DFT results

Crystal	Space group	Functional	ΔE_f [eV/atom]
rhombohedral BaAgZn2	#160	DFT (PBEsol)	-0.18